{"formula": "R-3m HgIn(11-20)/P-6m2 MoP(10-10) interface", "xc": "r2SCAN+rVV10", "W_sep [J/m^2]": 1.36, "d_min (film–substrate) [angstrom]": 2.62, "contact potential difference Φ(HgIn) − Φ(MoP) [eV]": -1.39}
{"formula": "Fd-3m LaMg2(111) on P63/mmc Na3P(0001)", "xc": "r2SCAN+rVV10 with HSE06 band edges", "remark": "this method failed a lab check: a barrier's change between two metals on one substrate", "Schottky barrier to the conduction band [eV]": -0.174, "Schottky barrier to the valence band [eV]": 1.33}
{"formula": "Im-3 IrP3(100) with an I-43m Li3NbO4(100) overlayer", "xc": "r2SCAN+rVV10 with HSE06 band edges", "valence band offset of Li3NbO4 with respect to IrP3 [eV]": -3.61, "conduction band offset of Li3NbO4 with respect to IrP3 [eV]": 1.18}
{"formula": "W3Mg on amorphous Al2O3", "xc": "r²SCAN", "remark": "a learned potential made the glass", "work function of the separated electrode [eV]": 3.47, "work of separation with slabs frozen at the interface geometry [J/m^2]": 1.99}